Relaxed structures from a DFT study of interstitial O near the interface of amorphous HfO2 on amorphous SiO2

They can include metastable forms and reference structures, such as a clean host or a free molecule. Learned potentials proposed many of the starting structures, and made any amorphous part.

A periodic cell (Hf40O151Si35, charge -1, net moment 1 μB), relaxed in r2SCAN:
226
Lattice="11 0 0 0 11 0 0 0 24.3671" pbc="T T T"
O 7.084 3.478 0.062
Si 8.201 2.283 0.2
Hf 8.108 7.362 0.166
Hf 3.313 10.861 0.258
O 1.478 3.231 0.506
O 0.928 8.689 0.475
O 8.809 5.244 0.942
Hf 4.28 7.618 0.913
O 7.438 1.063 1.019
Hf 10.806 4.53 1.014
O 9.524 2.733 1.064
O 6.182 8.064 1.21
Hf 10.88 10.336 1.205
O 1.623 0.445 1.299
O 8.993 9.201 1.279
Hf 7.059 9.98 1.418
O 4.025 1.007 1.858
O 3.46 9.343 1.856
O 8.606 6.884 2.108
Hf 2.434 2.377 2.22
O 0.662 5.883 2.17
O 4.476 3.383 2.531
O 3.447 6.764 2.516
O 9.918 0.372 2.556
Hf 5.831 1.954 2.816
O 7.486 3.109 2.901
O 0.252 9.062 2.868
O 5.753 10.785 2.926
O 2.251 4.158 3.137
Hf 7.96 5.182 3.1
Hf 9.333 2.086 3.196
O 0.508 2.478 3.223
Hf 1.614 7.618 3.249
O 9.779 4.296 3.257
Hf 9.351 8.401 3.333
O 7.522 9.21 3.26
Hf 3.673 10.514 3.489
O 6.045 5.551 3.621
Hf 4.003 5.101 3.673
O 2.566 1.137 3.965
Hf 0.5 4.911 4.189
O 8.047 0.711 4.335
O 10.844 7.051 4.283
O 2.714 8.84 4.446
O 8.306 6.721 4.521
O 5.412 1.707 4.708
O 2.125 6.122 4.74
Hf 6.618 10.133 4.826
Hf 1.091 1.872 5.145
O 9.971 2.252 5.237
O 4.629 10.221 5.213
O 9.288 9.123 5.288
O 3.979 3.939 5.38
O 6.112 8.219 5.443
O 7.593 4.408 5.519
O 4.469 6.344 5.529
O 0.27 0.086 5.713
O 1.371 3.804 5.663
Hf 6.559 6.231 5.659
Hf 9.145 0.309 6.017
O 10.244 5.216 5.986
Hf 9.783 7.205 6.098
Hf 4.102 8.386 6.097
Hf 4.464 2.235 6.39
Hf 9.053 3.618 6.57
Hf 2.774 5.181 6.56
O 2.469 1.615 6.684
O 7.261 10.64 6.676
O 8.058 6.768 7.093
O 0.424 7.963 7.088
O 8.366 1.805 7.16
Hf 0.734 9.985 7.291
O 2.71 9.683 7.375
O 4.882 0.557 7.549
O 3.207 7.005 7.483
O 5.934 2.881 7.643
O 9.733 10.345 7.775
O 5.06 8.762 7.879
O 0.045 3.041 7.967
O 3.423 3.681 7.958
O 1.273 5.483 8.016
O 5.812 5.759 8.1
Hf 6.772 0.959 8.22
Hf 1.835 2.215 8.537
O 8.803 4.217 8.502
O 0.857 0.447 8.71
Hf 1.677 7.392 8.757
Hf 4 10.319 8.932
Hf 7.79 6.021 8.952
Hf 5.102 4.014 9.25
Hf 10.83 4.611 9.211
O 9.784 6.456 9.3
Hf 4.898 7.361 9.302
O 3.33 1.249 9.519
O 0.409 8.929 9.513
O 6.096 10.431 9.59
O 8.421 1.127 9.66
O 3.177 8.467 9.678
Hf 10.055 10.828 9.732
O 6.937 7.595 9.799
O 3.805 5.776 9.93
O 5.957 2.194 10.085
O 6.87 4.627 10.214
O 1.386 3.529 10.273
O 1.085 6.28 10.486
Hf 7.972 2.924 10.568
O 9.063 9.263 10.647
O 9.848 3.695 10.89
Hf 10.422 7.679 10.873
O 3.982 3.627 11.021
Hf 7.05 9.344 10.976
O 10.817 0.895 11.168
O 5.132 8.309 11.292
O 3.895 10.569 11.262
Hf 4.219 1.655 11.378
Hf 2.592 5.064 11.422
Hf 0.275 2.612 11.889
O 9.02 6.647 11.938
Si 4.189 9.289 12.193
O 7.34 10.884 12.156
O 2.373 1.873 12.323
O 7.848 2.442 12.437
O 0.363 7.983 12.559
O 5.426 1.555 12.924
O 1.043 4.361 12.949
Si 6.995 1.188 13.031
O 3.491 5.921 12.966
O 7.279 8.218 12.986
O 2.945 8.688 13.032
Si 8.428 7.089 13.346
O 5.22 9.74 13.403
Si 1.866 1.441 13.829
O 0.338 1.923 13.783
O 2.01 10.873 14.03
Si 0.08 7.667 14.105
Si 6.171 8.674 14.142
O 9.658 4.171 14.236
O 7.74 5.903 14.199
Si 4.324 6.051 14.328
O 9.479 7.861 14.322
Si 0.253 4.6 14.384
O 5.369 7.309 14.403
Si 2.348 9.363 14.391
O 7.439 0.923 14.566
O 5.074 4.624 14.567
O 0.425 6.183 14.6
O 2.811 2.207 14.876
O 1.013 8.664 14.958
Si 8.428 4.766 15.132
O 7.041 9.386 15.309
O 3.45 9.329 15.578
O 7.23 3.827 15.731
O 3.445 6.298 15.688
Si 7.649 10.864 15.739
O 0.731 3.936 15.777
Si 5.611 3.941 15.941
O 4.945 2.496 16.281
O 9.194 10.935 16.25
Si 3.393 2.042 16.369
O 9.185 5.41 16.407
O 0.291 1.494 16.826
O 3.087 0.552 16.887
O 6.8 0.307 17.033
Si 0.887 3.007 17.08
Si 4.175 6.245 17.14
Si 3.366 9.984 17.054
O 5.082 4.886 17.173
Si 10.002 0.703 17.434
O 2.488 2.964 17.355
O 5.246 7.439 17.389
O 4.731 9.918 17.845
O 2.338 9.111 17.942
Si 8.893 5.745 17.951
O 7.548 6.575 18.041
O 9.146 1.854 18.229
Si 6.174 10.433 18.216
O 3.052 6.494 18.28
O 0.132 3.556 18.412
O 10.104 6.619 18.529
Si 6.412 7.568 18.508
O 7.014 9.076 18.519
O 10.388 10.609 18.568
O 8.67 4.385 18.788
Si 9.681 3.161 19.044
Si 2.563 7.887 18.992
O 6.045 0.357 19.508
O 1.176 7.611 19.695
Si 10.636 7.272 19.896
O 5.9 7.131 19.981
O 3.611 8.351 20.144
Si 9.931 10.257 20.087
O 9.867 8.653 20.256
O 8.472 10.846 20.428
Si 7.072 0.586 20.712
O 9.731 2.924 20.655
O 7.263 2.17 20.86
Si 4.724 7.557 21.018
O 10.466 6.21 21.107
O 10.994 10.945 21.091
Si 8.458 2.899 21.667
O 4.013 6.258 21.654
O 6.388 0.009 22.039
O 7.929 4.359 22.105
O 5.381 8.556 22.118
O 1.148 7.53 22.516
Si 0.482 0.366 22.569
O 1.04 1.9 22.554
O 2.713 4.086 22.675
O 5.298 4.239 22.707
Si 10.82 6.551 22.659
Si 3.956 5.143 22.847
O 1.768 10.311 22.907
O 8.721 2.041 23.029
Si 6.119 9.727 22.953
Si 6.779 4.58 23.248
O 9.617 7.368 23.32
Si 2.143 2.752 23.413
Si 1.704 8.699 23.457
O 0.082 5.246 23.575
O 10.447 0.047 23.735
O 6.813 6.116 23.694
O 7.459 9.202 23.674
O 3.302 1.691 23.777
O 3.287 8.665 23.79
O 3.921 5.941 24.247
O 5.316 10.309 24.27

A periodic cell (Hf40O151Si35, charge -2), relaxed in r2SCAN:
226
Lattice="11 0 0 0 11 0 0 0 24.3671" pbc="T T T"
O 7.222 3.577 0.24
Hf 8.103 7.401 0.192
O 0.588 8.864 0.15
Hf 3.185 10.805 0.302
Si 8.125 2.111 0.379
O 1.3 3.303 0.508
O 6.682 1.258 0.916
Hf 4.351 7.689 0.892
O 9.462 2.904 1.117
Hf 10.648 4.662 1.099
Hf 10.697 10.387 1.125
O 8.827 0.629 1.234
O 1.487 0.392 1.277
O 6.277 8.063 1.256
O 8.83 5.854 1.404
O 9.028 8.92 1.358
Hf 7.142 10.129 1.427
O 3.905 0.902 1.898
O 3.308 9.264 1.919
Hf 2.312 2.295 2.127
O 0.71 5.934 2.24
O 4.395 3.364 2.428
O 3.552 6.723 2.471
O 0.448 8.929 2.572
Hf 5.749 1.937 2.683
O 7.524 2.939 2.943
O 5.695 10.726 2.906
Hf 9.406 1.776 3.066
O 0.455 2.14 3.113
Hf 7.983 4.958 3.099
O 2.14 4.03 3.173
Hf 1.768 7.636 3.185
O 10.09 10.815 3.159
O 9.89 4.237 3.253
O 7.639 9.369 3.279
Hf 9.58 8.757 3.44
O 6.045 5.474 3.506
Hf 3.645 10.5 3.539
Hf 3.963 5.014 3.608
O 2.584 1.137 3.992
Hf 0.493 5.055 4.219
O 8.36 6.771 4.228
O 8.046 0.721 4.376
O 10.945 7.22 4.358
O 2.73 8.818 4.521
O 5.431 1.62 4.672
O 2.235 6.089 4.699
Hf 6.597 10.25 4.801
Hf 1.088 1.896 5.112
O 9.976 2.231 5.19
O 7.672 4.449 5.346
O 6.136 8.29 5.347
O 4.598 10.242 5.269
O 3.993 3.913 5.357
Hf 6.621 6.336 5.395
O 9.337 9.172 5.426
O 4.561 6.339 5.523
O 1.341 3.833 5.651
O 0.313 0.139 5.82
Hf 9.175 0.337 6.037
O 10.243 5.267 5.951
Hf 9.808 7.247 6.093
Hf 4.141 8.374 6.098
Hf 4.486 2.183 6.325
Hf 9.066 3.618 6.465
Hf 2.805 5.163 6.546
O 2.483 1.637 6.675
O 7.267 10.669 6.685
O 8.011 6.74 6.97
O 0.404 7.961 7.145
O 8.372 1.845 7.157
O 2.708 9.683 7.412
Hf 0.736 9.99 7.359
O 3.196 6.998 7.45
O 4.888 0.557 7.569
O 5.926 2.874 7.619
O 9.729 10.384 7.828
O 5.074 8.74 7.89
O 0.06 3.029 7.952
O 3.42 3.695 7.969
O 1.273 5.478 7.998
Hf 6.787 0.962 8.214
O 5.751 5.74 8.2
O 8.829 4.26 8.388
Hf 1.847 2.219 8.515
O 0.872 0.449 8.782
Hf 1.694 7.374 8.767
Hf 7.758 6 8.859
Hf 4.011 10.316 8.935
Hf 5.095 3.998 9.234
Hf 10.814 4.612 9.172
O 9.744 6.46 9.288
Hf 4.903 7.349 9.323
O 3.335 1.251 9.525
O 0.412 8.914 9.551
O 6.113 10.416 9.589
O 8.419 1.12 9.67
O 3.184 8.463 9.688
O 6.955 7.577 9.79
Hf 10.058 10.822 9.777
O 3.738 5.802 9.946
O 5.949 2.188 10.092
O 6.914 4.599 10.178
O 1.376 3.526 10.278
O 1.046 6.251 10.473
Hf 7.96 2.9 10.591
O 9.067 9.25 10.681
O 9.832 3.689 10.857
Hf 10.402 7.643 10.874
O 3.979 3.637 11.029
Hf 7.052 9.325 10.968
O 10.764 0.898 11.237
O 5.14 8.301 11.312
O 3.905 10.567 11.267
Hf 4.2 1.661 11.374
Hf 2.57 5.061 11.42
Hf 0.262 2.63 11.884
O 9.011 6.62 11.969
Si 4.191 9.288 12.2
O 7.314 10.871 12.159
O 2.357 1.869 12.336
O 7.821 2.434 12.459
O 0.37 7.901 12.568
O 5.397 1.546 12.929
Si 6.963 1.172 13.032
O 1.015 4.355 12.981
O 3.461 5.916 12.983
O 7.271 8.2 13.007
O 2.934 8.698 13.03
Si 8.421 7.073 13.371
O 5.207 9.73 13.426
Si 1.834 1.437 13.837
O 0.316 1.942 13.793
O 1.961 10.866 14.041
Si 0.074 7.623 14.116
O 7.733 5.898 14.246
Si 6.159 8.657 14.152
O 9.631 4.142 14.254
Si 4.299 6.039 14.339
O 9.477 7.85 14.336
Si 0.226 4.563 14.422
O 5.35 7.294 14.414
Si 2.326 9.358 14.39
O 7.395 0.911 14.568
O 5.044 4.607 14.576
O 0.392 6.147 14.659
O 2.776 2.184 14.903
O 1.008 8.633 14.956
Si 8.404 4.732 15.155
O 7.025 9.372 15.323
O 3.422 9.326 15.585
O 7.196 3.788 15.727
O 3.434 6.286 15.711
Si 7.624 10.857 15.737
O 0.68 3.905 15.833
Si 5.582 3.915 15.944
O 9.169 10.956 16.231
O 4.907 2.477 16.296
Si 3.356 2.021 16.396
O 9.162 5.323 16.453
O 3.067 0.53 16.924
O 0.256 1.467 16.878
O 6.788 0.307 17.037
Si 0.847 2.98 17.141
Si 3.361 9.961 17.069
O 5.073 4.862 17.182
Si 4.177 6.225 17.156
O 2.454 2.938 17.389
O 5.249 7.416 17.399
Si 9.943 0.695 17.456
O 4.743 9.889 17.827
Si 8.883 5.702 17.989
O 2.362 9.081 17.981
O 7.531 6.523 18.053
Si 6.182 10.409 18.211
O 9.103 1.843 18.271
O 3.072 6.465 18.311
O 0.109 3.498 18.499
O 10.086 6.624 18.507
Si 6.423 7.553 18.509
O 7.039 9.055 18.483
O 10.263 10.559 18.56
O 8.68 4.375 18.881
Si 2.576 7.852 19.029
Si 9.649 3.116 19.142
O 6.043 0.308 19.513
O 1.169 7.565 19.678
Si 10.625 7.249 19.887
O 5.928 7.161 19.997
Si 9.887 10.241 20.109
O 3.609 8.295 20.207
O 9.884 8.637 20.276
O 8.423 10.773 20.539
O 9.659 2.823 20.744
Si 7.011 0.521 20.772
O 7.2 2.102 20.919
O 0.005 10.994 21.001
O 10.418 6.167 21.071
Si 4.747 7.5 21.058
O 4.087 6.155 21.638
Si 8.385 2.795 21.783
O 6.213 10.94 22.038
O 7.911 4.281 22.172
O 5.383 8.435 22.228
O 1.119 1.962 22.447
O 1.077 7.517 22.426
Si 0.545 0.43 22.464
Si 10.699 6.602 22.622
O 2.724 4.126 22.765
O 1.828 10.355 22.755
O 5.325 4.177 22.859
Si 4.012 5.125 22.909
Si 6.052 9.689 23.018
O 8.537 1.916 23.14
O 9.453 7.451 23.151
Si 1.593 8.748 23.322
Si 6.823 4.54 23.374
Si 2.064 2.821 23.473
O 10.519 0.172 23.627
O 10.89 5.362 23.638
O 6.865 6.099 23.727
O 7.454 9.344 23.739
O 3.114 8.636 23.851
O 3.158 1.762 24.026
O 3.994 6.018 24.245
O 5.161 10.127 24.321

A periodic cell (Hf40O151Si35, charge -1, net moment 1 μB), relaxed in r2SCAN:
226
Lattice="11 0 0 0 11 0 0 0 24.3671" pbc="T T T"
Hf 7.998 7.221 0.18
Hf 3.42 10.777 0.247
O 1.305 3.264 0.542
O 0.917 8.778 0.666
Hf 4.325 7.542 0.884
O 9.424 2.671 1.112
Hf 10.634 4.551 1.182
O 6.21 7.947 1.221
O 1.789 0.381 1.346
O 8.955 8.494 1.45
O 8.745 5.655 1.464
Hf 7.303 10.031 1.483
Hf 0.002 10.504 1.514
O 7.194 1.147 1.748
O 3.487 9.276 1.847
O 4.122 0.926 1.86
Hf 2.453 2.231 2.04
O 9.146 10.824 2.191
O 0.679 5.84 2.275
O 3.447 6.658 2.461
O 4.21 3.406 2.568
Hf 5.687 1.908 2.89
O 0.04 1.228 3.024
O 0.268 9.137 3.04
Hf 9.059 1.743 3.052
O 7.339 3.122 3.145
O 5.694 10.647 3.058
Hf 1.609 7.583 3.183
O 1.444 3.419 3.326
O 9.828 4.103 3.254
Hf 7.962 5.001 3.261
Hf 9.343 8.389 3.433
O 7.49 9.112 3.355
Hf 3.687 10.411 3.512
Hf 4.064 5.128 3.726
O 6.02 5.563 3.697
O 2.599 1.074 3.888
Hf 0.38 4.958 4.323
O 8.041 0.561 4.408
O 8.39 6.714 4.383
O 10.914 7.087 4.37
O 2.754 8.682 4.444
O 2.194 5.937 4.593
O 5.425 1.604 4.807
Hf 1.042 1.895 4.898
Hf 6.575 10.066 4.891
O 9.915 2.254 5.176
O 3.871 3.838 5.321
O 4.566 10.156 5.302
O 9.288 9.133 5.363
O 7.652 4.453 5.548
O 6.083 8.147 5.494
O 4.46 6.235 5.601
O 0.255 0.119 5.702
O 1.249 3.798 5.776
Hf 6.534 6.202 5.754
O 10.189 5.271 6.038
Hf 9.15 0.31 6.073
Hf 4.072 8.331 6.141
Hf 9.8 7.27 6.176
Hf 4.385 2.162 6.391
O 2.367 1.583 6.611
Hf 9.105 3.565 6.588
Hf 2.72 5.099 6.571
O 7.254 10.611 6.747
O 8.052 6.822 7.095
O 0.43 7.997 7.116
O 8.331 1.81 7.177
Hf 0.759 10.04 7.259
O 2.705 9.637 7.409
O 3.137 6.963 7.455
O 4.837 0.522 7.58
O 5.873 2.852 7.627
O 9.753 10.312 7.786
O 3.39 3.649 7.939
O 5.041 8.715 7.919
O 10.971 3.03 8.005
O 1.236 5.471 8.032
O 5.838 5.754 8.05
Hf 6.734 0.94 8.231
Hf 1.791 2.2 8.473
O 8.783 4.212 8.522
O 0.839 0.442 8.717
Hf 1.659 7.391 8.763
Hf 7.792 6.016 8.947
Hf 3.975 10.294 8.968
Hf 5.099 3.984 9.236
Hf 10.81 4.606 9.244
O 9.782 6.464 9.29
Hf 4.895 7.337 9.347
O 3.284 1.236 9.517
O 0.412 8.928 9.554
O 6.057 10.417 9.616
O 8.409 1.101 9.658
O 3.168 8.42 9.704
Hf 10.049 10.794 9.743
O 6.926 7.561 9.835
O 3.809 5.732 9.902
O 5.949 2.18 10.073
O 6.847 4.617 10.195
O 1.383 3.509 10.26
Hf 7.974 2.912 10.547
O 1.082 6.27 10.504
O 9.045 9.232 10.641
O 9.846 3.667 10.907
Hf 10.435 7.678 10.888
O 3.983 3.602 11.015
Hf 7.042 9.33 10.985
O 10.806 0.853 11.184
O 5.118 8.295 11.319
O 3.86 10.543 11.283
Hf 4.215 1.632 11.368
Hf 2.591 5.036 11.419
Hf 0.29 2.572 11.877
O 9.048 6.625 11.945
O 7.356 10.876 12.14
Si 4.183 9.278 12.228
O 2.385 1.852 12.327
O 7.839 2.44 12.417
O 0.361 8.055 12.568
O 5.434 1.526 12.912
O 1.043 4.35 12.9
Si 7.008 1.176 13.019
O 3.49 5.893 12.972
O 7.292 8.213 12.969
O 2.969 8.669 13.106
Si 8.44 7.086 13.338
O 5.238 9.742 13.413
Si 1.888 1.43 13.839
O 0.359 1.907 13.779
Si 0.089 7.692 14.105
Si 6.189 8.662 14.134
O 2.042 10.866 14.068
O 9.666 4.192 14.217
O 7.725 5.903 14.169
Si 0.262 4.616 14.331
Si 4.33 6.045 14.331
O 9.484 7.852 14.326
O 5.379 7.303 14.383
O 7.506 0.895 14.536
O 0.46 6.195 14.541
Si 2.369 9.359 14.458
O 5.085 4.623 14.58
O 2.848 2.2 14.872
O 1.018 8.665 14.996
Si 8.439 4.794 15.113
O 7.074 9.355 15.296
O 7.262 3.843 15.731
O 0.774 3.929 15.691
O 3.487 6.32 15.711
O 3.456 9.33 15.664
Si 7.668 10.839 15.722
Si 5.644 3.965 15.957
O 4.959 2.534 16.316
O 9.198 5.515 16.347
O 9.195 10.866 16.298
Si 3.411 2.059 16.376
O 0.296 1.486 16.784
O 6.743 0.312 16.947
O 3.1 0.574 16.909
Si 0.889 3.009 17
Si 3.377 10.011 17.133
O 5.162 4.943 17.181
Si 4.248 6.298 17.151
O 2.478 2.981 17.334
Si 10.024 0.691 17.432
O 5.314 7.502 17.392
Si 8.93 5.811 17.904
O 2.361 9.134 18.038
O 4.718 9.994 17.975
O 9.112 1.86 18.127
O 7.663 6.742 18.058
Si 6.188 10.527 18.223
O 0.077 3.616 18.26
O 3.145 6.536 18.309
O 10.207 6.539 18.546
Si 6.463 7.655 18.532
O 8.588 4.406 18.624
O 7.022 9.177 18.562
O 10.469 10.691 18.633
Si 9.63 3.209 18.871
Si 2.63 7.895 19.065
O 6.19 0.548 19.446
O 1.263 7.542 19.774
Si 10.713 7.212 19.919
O 5.955 7.17 19.993
Si 9.995 10.228 20.125
O 3.672 8.354 20.229
O 9.951 8.617 20.2
O 8.525 10.788 20.435
O 9.741 3.019 20.465
Si 7.136 0.522 20.742
O 7.365 2.05 21.133
O 10.523 6.159 21.135
Si 4.772 7.497 21.065
O 10.977 10.864 21.243
Si 8.588 2.999 21.587
O 4.04 6.16 21.595
O 7.856 4.393 21.949
O 6.334 10.74 21.88
O 5.422 8.342 22.295
O 1.095 1.854 22.568
Si 0.496 0.343 22.694
O 2.635 4.086 22.697
O 5.231 4.098 22.66
Si 10.671 6.554 22.712
O 0.984 7.568 22.694
Si 3.941 5.076 22.817
O 9.258 2.387 22.92
Si 6.179 9.61 22.994
O 1.797 10.3 23.011
O 9.356 7.326 23.149
Si 6.738 4.416 23.153
Si 2.053 2.795 23.486
Si 1.634 8.704 23.61
O 10.85 5.31 23.737
O 6.75 5.866 23.8
O 3.238 8.602 23.832
O 7.505 9.132 23.757
O 10.565 0.079 23.959
O 3.21 1.82 24.083
O 7.156 3.245 24.215
O 3.926 5.889 24.202
O 5.353 10.277 24.247
O 7.895 0.631 24.263
Si 8.398 2.186 24.301

A periodic cell (Hf40O151Si35, charge -1, net moment 1 μB), relaxed in r2SCAN:
226
Lattice="11 0 0 0 11 0 0 0 24.3671" pbc="T T T"
O 7.063 3.714 0.092
Si 8.004 2.376 0.21
Hf 8.058 7.379 0.191
Hf 3.216 10.766 0.282
O 0.743 8.661 0.366
O 1.185 3.286 0.522
O 6.952 1.273 0.89
Hf 4.329 7.622 0.924
O 9.343 2.822 1.06
Hf 10.604 4.665 1.114
Hf 10.739 10.225 1.158
O 1.461 0.3 1.288
O 8.744 5.747 1.317
O 6.247 8.05 1.274
O 9.033 8.728 1.489
Hf 7.278 10.107 1.523
O 9.046 0.272 1.725
O 3.9 0.877 1.879
O 3.334 9.265 1.878
Hf 2.256 2.232 2.094
O 0.586 5.981 2.28
O 4.327 3.314 2.406
O 3.441 6.719 2.482
Hf 5.725 1.911 2.651
O 7.457 2.952 2.905
O 0.306 9.073 2.872
O 5.739 10.754 2.862
Hf 9.354 1.832 3.101
O 0.39 1.957 3.077
O 2.02 3.968 3.147
Hf 7.896 4.943 3.051
O 9.85 4.173 3.206
Hf 1.67 7.623 3.249
O 5.954 5.464 3.431
O 7.621 9.352 3.41
Hf 3.627 10.484 3.508
Hf 3.886 4.969 3.555
Hf 9.453 8.547 3.649
O 2.575 1.124 3.968
O 8.269 6.753 4.048
O 9.833 10.819 4.017
Hf 0.415 5.029 4.276
O 7.984 0.797 4.372
O 10.914 7.132 4.528
O 2.738 8.795 4.493
O 5.457 1.631 4.635
O 2.202 6.059 4.667
Hf 6.544 10.297 4.849
Hf 1.099 1.902 5.123
O 10.003 2.28 5.203
O 4.567 10.272 5.237
O 3.987 3.919 5.308
O 7.612 4.449 5.256
Hf 6.599 6.376 5.317
O 6.099 8.32 5.335
O 4.554 6.343 5.553
O 1.35 3.842 5.663
O 9.324 8.921 5.66
O 0.435 0.165 5.951
Hf 9.287 0.223 6.028
O 10.188 5.198 6.009
Hf 4.13 8.403 6.125
Hf 4.521 2.218 6.306
Hf 8.947 3.596 6.442
Hf 2.838 5.195 6.542
Hf 9.933 7.174 6.458
O 2.542 1.692 6.667
O 7.341 10.609 6.676
O 7.931 6.645 6.937
O 8.423 1.777 7.106
O 0.613 7.971 7.225
O 2.852 9.809 7.317
O 4.986 0.594 7.503
O 3.233 7.024 7.488
Hf 0.884 9.989 7.466
O 6.024 2.891 7.573
O 3.493 3.741 7.944
O 5.128 8.759 7.888
O 9.838 10.398 7.86
O 0.095 2.977 7.983
O 1.302 5.463 7.97
Hf 6.876 0.948 8.186
O 5.683 5.738 8.328
O 8.813 4.234 8.386
Hf 1.899 2.248 8.525
O 1.013 0.439 8.891
Hf 7.724 6.002 8.867
Hf 1.796 7.296 8.925
Hf 4.087 10.4 8.913
O 9.761 6.568 8.966
Hf 10.815 4.598 9.111
Hf 5.183 3.912 9.188
Hf 4.884 7.412 9.33
O 3.474 1.359 9.496
O 3.198 8.642 9.632
O 0.467 8.886 9.595
O 6.161 10.444 9.558
O 8.482 1.128 9.657
O 6.953 7.602 9.775
Hf 10.118 10.843 9.81
O 3.415 6.109 9.998
O 6.024 2.18 10.083
O 6.952 4.579 10.183
O 1.408 3.524 10.269
O 0.862 6.137 10.461
Hf 8.015 2.894 10.601
O 9.075 9.281 10.652
O 9.86 3.74 10.836
Hf 10.348 7.618 10.782
O 4.035 3.757 10.957
Hf 7.067 9.353 10.958
O 10.759 0.935 11.284
O 5.128 8.369 11.284
O 3.965 10.67 11.281
Hf 4.234 1.746 11.395
Hf 2.54 5.08 11.457
O 8.89 6.605 11.785
Hf 0.276 2.68 11.88
Si 4.193 9.358 12.189
O 7.306 10.88 12.172
O 2.396 1.972 12.329
O 7.901 2.422 12.472
O 0.332 7.805 12.467
O 5.451 1.624 12.927
O 2.895 8.755 12.946
O 1.012 4.405 12.98
O 3.46 5.915 13.025
O 7.225 8.188 12.95
Si 7.003 1.191 13.053
Si 8.351 7.015 13.23
O 5.19 9.738 13.449
Si 1.871 1.504 13.828
O 0.356 2.01 13.796
Si 0.037 7.605 14.029
O 1.996 10.93 13.976
O 7.679 5.817 14.079
Si 6.163 8.661 14.145
O 9.428 7.756 14.195
O 9.657 4.181 14.279
Si 2.266 9.399 14.308
Si 0.249 4.601 14.441
Si 4.307 6.042 14.381
O 5.359 7.301 14.441
O 7.41 0.912 14.593
O 5.051 4.607 14.61
O 0.433 6.188 14.671
O 0.894 8.725 14.806
O 2.832 2.22 14.893
Si 8.385 4.776 15.111
O 7.073 9.367 15.289
O 3.32 9.293 15.528
O 7.223 3.811 15.734
Si 7.693 10.835 15.735
O 0.716 3.943 15.845
O 3.462 6.286 15.765
Si 5.607 3.906 15.967
O 9.261 10.924 16.172
O 4.969 2.444 16.295
Si 3.41 2.012 16.384
O 9.068 5.532 16.364
O 0.331 1.466 16.824
O 3.085 0.521 16.884
Si 3.366 9.946 17
O 6.939 0.251 17.095
Si 0.914 2.976 17.12
O 5.079 4.821 17.22
Si 4.199 6.198 17.212
Si 10.029 0.671 17.399
O 2.518 2.94 17.375
O 5.306 7.351 17.471
O 4.821 9.862 17.606
Si 8.923 5.735 17.95
O 2.41 9.096 17.981
O 9.174 1.811 18.209
Si 6.19 10.37 18.198
O 7.608 6.546 18.265
O 3.091 6.477 18.361
O 0.183 3.469 18.487
O 10.194 6.565 18.474
O 10.371 10.558 18.526
Si 6.423 7.511 18.633
O 6.994 9.025 18.61
O 8.729 4.331 18.712
Si 2.6 7.883 19.049
Si 9.697 3.101 19.054
O 5.962 0.27 19.5
O 1.192 7.617 19.718
Si 10.649 7.245 19.861
Si 9.9 10.222 20.046
O 5.873 7.085 20.094
O 3.636 8.374 20.21
O 9.848 8.617 20.195
O 8.438 10.815 20.392
Si 7.017 0.523 20.687
O 9.652 2.874 20.669
O 7.187 2.114 20.807
O 10.976 10.917 21.041
O 10.407 6.187 21.067
Si 4.709 7.553 21.12
Si 8.346 2.867 21.646
O 3.915 6.286 21.732
O 7.821 4.346 22.018
O 6.355 10.962 22.032
O 5.415 8.502 22.242
Si 0.465 0.321 22.524
O 1.004 1.867 22.543
O 1.041 7.509 22.469
Si 10.658 6.6 22.626
O 5.226 4.25 22.683
O 2.618 4.103 22.772
Si 3.886 5.143 22.901
O 1.768 10.28 22.866
Si 6.104 9.745 23.036
O 8.529 2.052 23.051
Si 6.711 4.662 23.176
O 9.435 7.474 23.171
Si 1.623 8.657 23.413
Si 1.959 2.799 23.497
O 10.835 5.356 23.645
O 6.782 6.202 23.575
O 10.427 10.948 23.667
O 3.18 8.578 23.827
O 7.473 9.368 23.828
O 3.067 1.785 24.105
O 3.943 5.92 24.31
O 5.166 10.265 24.259
